Compound; Space group; System; Functional; Remark; Electron band mass [m₀]
trigonal ordered GaSe0.5S0.5; P3m1, No. 156; -; PBE+D3; -; 0.17
monoclinic BiSb3S4Br4; Pm, No. 6; -; PBE+D4; -; 0.37
rhombohedral ordered GaTe0.5Se0.5; R3m, No. 160; isolated sheet, 3-layer; LDA; -; 0.13
tetragonal ordered In0.8Al0.2P0.4As0.6; I-4m2, No. 119; -; r2SCAN+D3(BJ); -; 0.07
rhombohedral ordered Sc0.5In0.5N; R-3m, No. 166; -; PBEsol; -; 0.71
triclinic ordered Zn0.25Cd0.75SeO3; P-1, No. 2; -; PBEsol; -; 0.69
Li9BiSb2; Immm; -; PBEsol; doubtful; 0.36
rhombohedral ordered K0.5Li0.5BiO3; R32, No. 155; -; r2SCAN; -; 1.01
rhombohedral ordered Al0.5In0.5BO3; R-3, No. 148; -; PBEsol; -; 0.61
triclinic ordered Mg0.5Zn0.5Br1.5Cl0.5; P-1, No. 2; -; PBE+D3(BJ); -; 0.38
rhombohedral ordered Mg0.5Zn0.5Ga0.5Al1.5O4; R3m, No. 160; -; PBE; -; 0.33
orthorhombic Sc2AlN3; Immm, No. 71; -; r2SCAN; -; 0.34